## Mo3 Ta4 [#166]
r2SCAN+D3(BJ)+SOC results
volume: 16.6 Å^3/atom

## SrMgSi [Pnma]
PET-OMAD-S (machine-learned potential) results
volume: 24.7 Å^3/atom